Within r²SCAN, Ba₅B₂O₂N₄ in I4/mmm is found to have a density of 4.80 g/cm³ and a cohesive energy of 5.17 eV/atom.
Er₂NiBi₂ in P4̄m2 was studied in r²SCAN, where its density equals 10.57 g/cm³, its energy above competing phases equals 40 meV/atom and its states at Fermi level equals 0.12 per eV per atom.
Within r²SCAN, ZnAl₂Te₄ in Pc is found to have a density of 4.78 g/cm³, an energy above competing phases of 6 meV/atom and a cohesive energy of 3.11 eV/atom. When ZnAl2Te4 (defect chalcopyrite (uncertain), I-4) is measured, the density is 4.95 g/cm³.
Within r²SCAN, TlPO3 in P21/c is found to have a density of 5.74 g/cm³, an energy above competing phases of -102 meV/atom and a cohesive energy of 4.78 eV/atom.
Within r²SCAN, YCu₂ in P6/mmm is found to have a density of 6.57 g/cm³, a cohesive energy of 4.21 eV/atom and a states at Fermi level of 0.509 per eV per atom.
Within r²SCAN, Ta4N5 in I4/m is found to have a density of 13.12 g/cm³, an energy above competing phases of 52 meV/atom, a cohesive energy of 7.47 eV/atom and a states at Fermi level of 0.16 per eV per atom.
Within r²SCAN+rVV10, half-Heusler HfNiPb is found to have a density of 12.77 g/cm³, an energy above competing phases of -46 meV/atom and a cohesive energy of 5.31 eV/atom.
CsRbH2 in Fm-3m was studied in r²SCAN+rVV10, where its density equals 3.73 g/cm³, its energy above competing phases equals 25 meV/atom and its cohesive energy equals 1.83 eV/atom.
Within r²SCAN, ErBiO3 in Pnma is found to have a density of 9.20 g/cm³ and an energy above competing phases of 94 meV/atom.
Within r²SCAN, TaWSi4 in P6222 (no spin) is found to have a density of 9.53 g/cm³, a cohesive energy of 6.11 eV/atom and a states at Fermi level of 0.204 per eV per atom.
KBaBe₃P₃ in P4/nmm was studied in r²SCAN+rVV10, where its density equals 3.34 g/cm³ and its cohesive energy equals 3.92 eV/atom.
Within r²SCAN, K₃W₂Co₄As₆ in I4̄m2 is found to have a density of 6.32 g/cm³, an energy above competing phases of 56 meV/atom, a cohesive energy of 3.94 eV/atom and a states at Fermi level of 0.37 per eV per atom.